Simulation summary

According to transition-state theory on rev-vdW-DF2//r2SCAN+rVV10 (no better than guessing on published processes), the initial uptake of MoOF4 with no inhibitor on clean Mo(110) vs. amorphous TiO2 with 4.1 OH/nm² (precursor gas at 10 Pa) (remark: this method missed its lab check on sticking probabilities; first steps on ideal surfaces, not a film's selectivity; one patch of a glass that a learned potential made; this approach missed its lab check on selectivity; uptake on Mo(110) may be too high) has a log10 of the ratio of the uptake rate on Mo(110) to that on TiO2 at 250 °C of 0.5, a log10 of the ratio of the uptake rate on Mo(110) to that on TiO2 at 400 °C of 1.5 and a log10 of the ratio of the uptake rate on Mo(110) to that on TiO2 at 550 °C of 2.1.